- Zr₂SnHfO₆Se₂ (Fmm2): r2SCAN formation energy -2.6 eV per atom
- VBaSe₃ (P6₃/mmc), ferromagnetic: LDA formation energy -1.2 eV per atom